Calculated properties

Y₂RhGe₂ (P4/mbm)
functional: r2SCAN
unscreened plasma energy of free electrons: 3.10 eV
lowest plasmon: 15.95 eV
sunlight absorbed by an opaque piece: 53 %
daylight through a 10 nm film: 25 %
width of hyperbolic range: 0.00 eV
mean interband ε2 from 800 to 2500 nm: 18

LiAg₂PS₄ (I4̄)
functional: r2SCAN shifted to the HSE06 gap
refractive index at 589 nm (across c): 2.48
refractive index at 589 nm (along c): 2.41

Zr₅VRu₄ (P4/mmm)
functional: r2SCAN
states at the Fermi level: 0.31 per eV per atom

Sc₃NpS₆ (P2₁/m)
functional: r2SCAN
formation energy: -2.2 eV/atom

GdFe(CN)₆·4H₂O (Cmcm)
functional: r2SCAN+rVV10
magnetic moment: 0.2 μB/atom

LiMn₂(PO₄)₃ (P1̄)
functional: r2SCAN+U
formation energy: -2.3 eV/atom

Mn(SCN)₂ (C2/m)
functional: r2SCAN+rVV10
electron mass within layers: 1.5 m_e
electron density of states mass: 1.9 m_e
effective density of conduction states at 300 K: 6.8e+19 per cm³
distance to the next conduction band of its spin: 0.18 eV
hole mass: 5.8 m_e
hole mass within layers: 4.1 m_e

Y₅Co₂Cu (I4/mcm)
functional: r2SCAN
quadrupole coupling size (Cu): 5.49 MHz
highest NQR line (Cu): 2.76 MHz